Simulation summary

compound  symmetry  functional  DOS at EF with SOC [per eV per atom]
trigonal La₂Au₄ZnSn  P3̄m1  DFT-r2SCAN  0.67